Computed values

Q: What does LAK on r²SCAN geometries give for a Zn atom (bonded to 4 O and 1 H; to 5 O without the defect; 1.76 Å from the defect) at an O vacancy with one H 2.9 Å away (charge -1; as H on metal; the missing O was bonded to 1 In, 1 Ga and 2 Zn; the metals nearest to the vacant site are Ga at 1.7 Å, In at 1.9 Å, Zn at 2.2 Å, Zn at 2.3 Å and In at 3.6 Å) in amorphous In-Ga-Zn oxide (In:Ga:Zn = 3:2:1) (remark: such values missed their lab check; a learned potential made the glass; it may ionize in a larger cell; metals trap two of the electrons, and in HSE06 such forms are almost never as stable as charge +1)?
A: The quadrupole coupling C_Q of ⁶⁷Zn is 12.8 MHz.

Task: estimate the optB88-vdW//rev-vdW-DF2 result for an adlayer of hfac on Ir(100) (1.86 nm² cell, hfac: hexafluoroacetylacetonate) (remark: not checked against measurements).
Answer: mean formation energy per adsorbate (0.5 per nm², against H2O(g), CH4(g), HF(g) and H2(g)) 7.58 eV, mean formation energy per adsorbate (1.1 per nm², against H2O(g), CH4(g), HF(g) and H2(g)) 7.53 eV, mean formation energy per adsorbate (1.6 per nm², against H2O(g), CH4(g), HF(g) and H2(g)) 7.52 eV, mean formation energy per adsorbate (2.1 per nm², against H2O(g), CH4(g), HF(g) and H2(g)) 7.70 eV and mean formation energy per adsorbate (2.7 per nm², against H2O(g), CH4(g), HF(g) and H2(g)) 8.04 eV

Q: What does binary-encounter-Bethe (BEB) theory on G0W0 levels//ωB97X-D3(BJ) give for gaseous SnMe(NH2)2 (name: diamido(methyl)tin) (remark: not checked against measurements)?
A: The total electron-impact ionization cross section at 50 eV is 13.2 Å², the total electron-impact ionization cross section at 70 eV is 13.6 Å², the total electron-impact ionization cross section at 100 eV is 13.0 Å², the total electron-impact ionization cross section at 200 eV is 10.0 Å², the total electron-impact ionization cross section at 500 eV is 5.76 Å² and the total electron-impact ionization cross section at 1000 eV is 3.46 Å².

Q: What does DFT-r2SCAN give for an added Mo atom in a-MgAl2O4 (q = 0 e, averaged over the simulation cells) (remark: not checked against measurements; a learned potential made the glass; charge or spin leaves the guest in some cells; an electronic state is unsure; a lower path may be missing)?
A: The barrier to migrate 10 Å from its lowest site is 3.41 eV.

Q: What does DFT-HSE06 give for a Sb atom occupying a Hf lattice site (Sb_Hf) in ordered Hf0.5Zr0.5O2 (space group Pc, monoclinic) (N↑ − N↓ equivalent to 0 μB at q = +1 and 1 μB at q = 0) (remark: one charge is never the lowest (negative U); such energies were too low in their lab check)?
A: The vertical emission energy if radiative (electron capture at charge +1) is 0.50 eV and the vertical photoionization energy (electron release from charge 0) is 3.50 eV.

Q: What does HSE06 on r²SCAN geometries give for an O atom (bonded to 3 In; 2.82 Å from the defect) at an O vacancy with one H 2.8 Å away (charge -1; as H on metal; the missing O was bonded to 3 In; the metals nearest to the vacant site are In at 1.6 Å, In at 1.8 Å, In at 2.3 Å, In at 3.2 Å and Ga at 3.6 Å) in a-InGaZnO (In:Ga:Zn = 3:1:1) (remark: such values missed their lab check; a learned potential made the glass; it may ionize in a larger cell; metals trap two of the electrons, and in HSE06 such forms are almost never as stable as charge +1)?
A: The quadrupole coupling C_Q of ¹⁷O is 4.99 MHz.

Q: What does LC-ωPBE-D3(BJ)/SMD//B3LYP-D4 with no outer waters and a literature proton hydration energy give for the ionization equilibrium [Au(SO4)(H2O)]⁻ ⇌ H⁺ + [Au(SO4)(OH)]²⁻ in water (ligand, in any protonation state: sulfate) (remark: the same calculation in ωB97M-V/SMD missed its lab check; the method's mean absolute error on like measurements is 4.1 log units)?
A: The pKa at 25 °C is 6.6.

Task: estimate the DFT-PBEsol result for 5-atom Cu cluster on clean Si(100), p(2×2) asymmetric-dimer reconstruction (best structure from the search, no reaction with the substrate) (remark: the same calculation in r2SCAN+rVV10 missed its lab check; may include a change of the surface itself; an atom lies within the surface; includes the cost of raising sunken adatoms to the surface; the intact adatom is only metastable; rests on an intact structure that is metastable against reacting with the surface).
Answer: binding energy per atom against isolated adatoms (positive if bound) -0.19 eV and energy to detach one atom as an isolated adatom -0.04 eV